Simulation summary

DFT (r2SCAN) predicts that Zr3RhS [Cmcm, No. 63] has a cell volume per atom of 19.6 Å³ per atom.

DFT (r2SCAN) predicts that Sc5NbCo6 [Immm, No. 71] has an elastic constant C44 of 68.3 GPa, an elastic constant C55 of 80.0 GPa and an elastic constant C66 of 68.3 GPa.